DFT results

When F substituting for O in BaB2PbO6 [R-3] (1 in 24) is calculated with r2SCAN+rVV10, the net spin magnetization integrated over the cell is 1 μ_B and the largest atomic spin magnetic moment is 0.169 μ_B.

We ran mBEEF on Au substituting for Mg in Rb2MgMnF6 [Fm-3m] (1 in 4) and found that its net spin magnetization integrated over the cell is 19 μ_B and its largest atomic spin magnetic moment is 4.657 μ_B.

We ran r2SCAN on S on the Cl site (site 1 of 2) in Rb$_{4}$HCl$_{3}$ [Cmmm, no. 65] (1 out of 12) and found that its net spin magnetization integrated over the cell is 0.999 μ_B and its largest atomic spin magnetic moment is 0.485 μ_B.

We ran DD-RSH-CAM on Ag on the Ga site in zinc-blende gallium antimonide [F$\bar{4}$3m, no. 216] (x_Ag = 3.7%) (remark: doubtful) and found that its net spin magnetization integrated over the cell is 2 μ_B.

When Mn on the Ca site in calcium tungstate [I4$_{1}$/a, no. 88] (x_Mn = 25%) is calculated with r2SCAN+rVV10, the net spin magnetization integrated over the cell is 5 μ_B and the largest atomic spin magnetic moment is 4.583 μ_B.

We ran r2SCAN+rVV10 on Ti on the Ge site in GeBi$_{4}$Te$_{7}$ [P$\bar{3}$m1, no. 164] (1 out of 4) (remark: doubtful: the moment doesn't fit the electron count, so bands are partly filled on this k-mesh) and found that its net spin magnetization integrated over the cell is 1.829 μ_B and its largest atomic spin magnetic moment is 1.537 μ_B.

We ran PBEsol+U on Ga on the Nb site in ferroelectric lithium niobate (1 out of 8) and found that its net spin magnetization integrated over the cell is 1.999 μ_B and its largest atomic spin magnetic moment is 0.461 μ_B.

When the neutral Cl vacancy (site 2 of 2) in Mn$_{2}$Cl$_{2}$BrI [Cm, no. 8] (24-atom supercell) is calculated with r2SCAN, the net spin magnetization integrated over the cell is 1 μ_B and the largest atomic spin magnetic moment is 4.579 μ_B.

We ran HSE06 on Ag substituting for Na in KNaOsCl6 [P312] (1 in 6) and found that its net spin magnetization integrated over the cell is 12 μ_B and its largest atomic spin magnetic moment is 1.416 μ_B.

We ran TASK on Cu substituting for Si in tetragonal SiS2 [I-42d] (1 in 8) and found that its net spin magnetization integrated over the cell is 1 μ_B and its largest atomic spin magnetic moment is 0.183 μ_B.

We ran TM on Mn on the Ta site in tantalum disulfide [R$\bar{3}$m, no. 166] (1 out of 8) (remark: doubtful) and found that its net spin magnetization integrated over the cell is 4.117 μ_B.

When the neutral Cs vacancy (site 2 of 2) in Cs$_{2}$Na$_{3}$LiAs$_{2}$ [Pm, no. 6] (32-atom supercell) is calculated with DD-r2SCANH (remark: doubtful), the net spin magnetization integrated over the cell is 1 μ_B.

When P on the O site (3-fold site) in tilasite (CaMgAsO$_{4}$F) (x_P = 4.17%) is calculated with PBEsol, the net spin magnetization integrated over the cell is 1 μ_B and the largest atomic spin magnetic moment is 0.377 μ_B.

When Sb on the Cu site in copper molybdate-III [P$\bar{1}$, no. 2] (1 out of 4) is calculated with Hartree-Fock (remark: not the ground state), the net spin magnetization integrated over the cell is 0.000 μ_B and the largest atomic spin magnetic moment is 0.846 μ_B.

When Bi on the Se site (site 2 of 3) in Cd$_{6}$S$_{2}$Se$_{3}$Te [Cm, no. 8] (1 out of 9) is calculated with r2SCAN+D4, the net spin magnetization integrated over the cell is 1 μ_B and the largest atomic spin magnetic moment is 0.224 μ_B.

When the neutral Te vacancy (site 5 of 6) in WMo$_{3}$S$_{2}$Te$_{6}$ [Cm, no. 8] (24-atom supercell) is calculated with r2SCAN+rVV10 (remark: doubtful), the net spin magnetization integrated over the cell is 0.222 μ_B and the largest atomic spin magnetic moment is 0.125 μ_B.

We ran r2SCAN+D3(BJ)-ATM on the neutral N vacancy (site 6 of 8) in ZnN$_{6}$ [C2, no. 5] (42-atom supercell) and found that its net spin magnetization integrated over the cell is 1 μ_B and its largest atomic spin magnetic moment is 0.195 μ_B.

When S substituting for Se (5-fold site) in La4MnOSe6 [P63mc] (1 in 12) is calculated with PBEsol, the net spin magnetization integrated over the cell is 10 μ_B and the largest atomic spin magnetic moment is 4.179 μ_B.

When Fe substituting for Mn in NaMnO4 [P21/c] (1 in 4) is calculated with r2SCAN+rVV10, the net spin magnetization integrated over the cell is 1 μ_B and the largest atomic spin magnetic moment is 0.685 μ_B.

When H on the O site (next to 1 Al and 1 Si) in sillimanite (Al$_{2}$SiO$_{5}$) (1 out of 20) is calculated with r2SCAN, the net spin magnetization integrated over the cell is 1 μ_B and the largest atomic spin magnetic moment is 0.131 μ_B.

When Pb on the Cr site in β-chromium arsenate (1 out of 8) is calculated with PBEsol+U, the net spin magnetization integrated over the cell is 20 μ_B and the largest atomic spin magnetic moment is 2.900 μ_B.

When C on the Se site in B3 beryllium selenide (1 out of 27) is calculated with r2SCAN (remark: doubtful: the moment doesn't fit the electron count, so bands are partly filled on this k-mesh), the net spin magnetization integrated over the cell is 1.185 μ_B and the largest atomic spin magnetic moment is 0.319 μ_B.

When Sb substituting for P (site 2 of 2) in BaCoP2O7 [P-1] (1 in 8) is calculated with r2SCAN+rVV10, the net spin magnetization integrated over the cell is 12 μ_B and the largest atomic spin magnetic moment is 2.639 μ_B.

We ran r2SCAN+rVV10 on B on the C site (site 6 of 8) in TiSi$_{7}$C$_{8}$ [Cm, no. 8] (1 out of 16) and found that its net spin magnetization integrated over the cell is 1 μ_B and its largest atomic spin magnetic moment is 0.286 μ_B.

We ran r2SCAN on Na on the Si site in sinoite (disilicon dinitride oxide) (1 out of 12) and found that its net spin magnetization integrated over the cell is 3 μ_B.

We ran r2SCAN+rVV10 on Ti substituting for Sn in rock-salt SnSe [Fm-3m] (1 in 16) (remark: doubtful: the moment doesn't fit the electron count, so bands are partly filled on this k-mesh) and found that its net spin magnetization integrated over the cell is 1.879 μ_B and its largest atomic spin magnetic moment is 1.500 μ_B.

We ran r2SCAN on a neutral Mn self-interstitial in RbMnO$_{6}$I [P312, no. 149] (27-atom supercell) and found that its net spin magnetization integrated over the cell is 16 μ_B and its largest atomic spin magnetic moment is 4.524 μ_B.

When a neutral H interstitial defect in bromine monochloride [Cmcm, no. 63] (32-atom supercell) is calculated with r2SCAN+D3(BJ), the net spin magnetization integrated over the cell is 1 μ_B and the largest atomic spin magnetic moment is 0.232 μ_B.

We ran mBJ on Sb on the Se site in MgBeSe$_{2}$ [I$\bar{4}$2d, no. 122] (1 out of 16) and found that its net spin magnetization integrated over the cell is 1 μ_B and its largest atomic spin magnetic moment is 0.303 μ_B.

When B on the Si site in β-K2SO4-type barium orthosilicate (1 out of 4) is calculated with r2SCAN, the net spin magnetization integrated over the cell is 1 μ_B and the largest atomic spin magnetic moment is 0.474 μ_B.

We ran PBEsol on Mn on the Ag site in MgAg$_{2}$SnSe$_{4}$ [I$\bar{4}$2m, no. 121] (1 out of 10) (remark: doubtful: the moment doesn't fit the electron count, so bands are partly filled on this k-mesh) and found that its net spin magnetization integrated over the cell is 4.346 μ_B and its largest atomic spin magnetic moment is 4.053 μ_B.

We ran r2SCAN on Al on the Ge site (site 2 of 2) in SnGe$_{2}$SiSe$_{8}$ [P2, no. 3] (1 out of 8) (remark: doubtful: the moment doesn't fit the electron count, so bands are partly filled on this k-mesh) and found that its net spin magnetization integrated over the cell is 0.826 μ_B and its largest atomic spin magnetic moment is 0.068 μ_B.